Calculated properties

formula  symmetry  case  theory  result
L12 Ru3Nb  Pm-3m, no. 221  Sc atom occupying a Ru lattice site (ScRu), on 1 of 24 sublattice sites  HSE12  electronic DOS in a window of about ±0.4 eV centered on the Fermi energy 0.760 states/eV per atom
Ru2Al3  I4/mmm  As substituting for Al (next to 6 Al and 8 Ru), 6.67% As  DFT (PBEsol)  electronic DOS in a window of about ±0.4 eV centered on the Fermi energy 0.251 states/eV per atom
trigonal Mo2WCr3C6  P3m1, no. 156  neutral C vacancy (VC) (site 4 of 6), cell size N_atoms = 48  HSE06 hybrid DFT  electronic DOS in a window of about ±0.4 eV centered on the Fermi energy 0.219 states/eV per atom
tetragonal Co2YSiP  I4mm, no. 107  -  r2SCAN meta-GGA  electronic DOS in a window of about ±0.4 eV centered on the Fermi energy 0.522 states/eV per atom; spin polarisation near the Fermi level 24.28 %; maximum atom-resolved spin moment 0.584 Bohr magnetons
hexagonal Al6Pd4Ca  P-6m2, no. 187  Ni atom occupying a Pd lattice site (NiPd) (9-fold site), on 1 of 12 sublattice sites  WC  electronic DOS in a window of about ±0.4 eV centered on the Fermi energy 0.350 states/eV per atom
tetragonal GaAgMg2Ba  I4mm, no. 107  neutral Ba vacancy (VBa), cell size N_atoms = 25  DFT-LDA  electronic DOS in a window of about ±0.4 eV centered on the Fermi energy 0.641 states/eV per atom
tetragonal CoIr4Y2Si3  P-4m2, no. 115  -  r2SCAN meta-GGA  electronic DOS in a window of about ±0.4 eV centered on the Fermi energy 0.464 states/eV per atom; spin polarisation near the Fermi level -3.31 %; maximum atom-resolved spin moment 2.025 Bohr magnetons
trigonal AlGa3N3P  P3m1, no. 156  neutral N vacancy (VN) (site 2 of 6), cell size N_atoms = 48  r2SCAN meta-GGA  electronic DOS in a window of about ±0.4 eV centered on the Fermi energy 0.106 states/eV per atom